First-principles data

## Ba₃LaS₄(111) surface (P2/c)
r2SCAN+rVV10 results
surface formation energy: 0.71 J/m2

## LiPd(202̄3) surface (P6̄m2)
r2SCAN results
surface formation energy: 1.22 J/m2

## AgBS₂(103) surface (I4̄2d)
r2SCAN results
surface formation energy: 0.34 J/m2

## Ba₂Rh₂Pb(201̄) surface (C2/c)
r2SCAN results
surface formation energy: 0.64 J/m2

## Cu₂MoBr₆(111) surface (C2/m)
r2SCAN+rVV10 results
surface formation energy: 0.21 J/m2

## β-Mn-type W₃Al₂C(211) surface
r2SCAN results
surface formation energy: 2.33 J/m2

## A15 Nb₃Bi(100) surface
r2SCAN results
surface formation energy: 1.87 J/m2

## Cu₃TiSe₄(110) surface (P4̄3m)
r2SCAN results
surface formation energy: 0.44 J/m2

## NaSbTe2 (R-3m), (10-11) surface
r2SCAN+rVV10 results
surface formation energy: 0.37 J/m2

## A15 Nb₃Si(210) surface (Pm3̄n)
r2SCAN results
surface formation energy: 2.23 J/m2

## La₇YAl₈O₂₄(210) surface (Pm3̄m)
r2SCAN results
remark: may be polar
surface formation energy: 2.06 J/m2

## Sc₂NH(0001) surface (P3m1)
PBEsol results
surface formation energy: 1.00 J/m2

## ordered Ba₀.₂₅Sr₀.₇₅TiO₃(110) surface (I4mm)
r2SCAN results
surface formation energy: 1.30 J/m2

## BeGa₂SiN₄(110) surface (I4̄)
r2SCAN results
surface formation energy: 3.36 J/m2

## LiErW₂O₈(100) surface (P2/c)
r2SCAN results
surface formation energy: 0.48 J/m2

## SrSbF₅(111) surface (Pbcm)
r2SCAN+rVV10 results
surface formation energy: 0.50 J/m2

## Ir2MnGa (Fm-3m), (211) surface
r2SCAN results
surface formation energy: 2.24 J/m2

## Ag₁₆Cu₈RuP₇Se₃₂(001) surface (P1)
r2SCAN results
surface formation energy: 0.25 J/m2

## ZrNb₂C₃(011̄2) surface (P3̄m1)
r2SCAN results
surface formation energy: 1.60 J/m2

## YNi₄In₆(101) surface (I4̄2m), spin polarisation off
r2SCAN results
surface formation energy: 1.34 J/m2

## MgCl₆(201̄) surface (C2/m)
r2SCAN+rVV10 results
remark: perhaps lowered by a distortion
surface formation energy: 0.21 J/m2

## ZrPdZn(112̄3) surface (P6₃/mmc)
r2SCAN results
surface formation energy: 1.70 J/m2

## KCuTe(112̄0) surface (P6₃/mmc)
r2SCAN results
surface formation energy: 0.38 J/m2

## GeIr₂O₆(001) surface (C2/m)
r2SCAN+rVV10 results
surface formation energy: 1.36 J/m2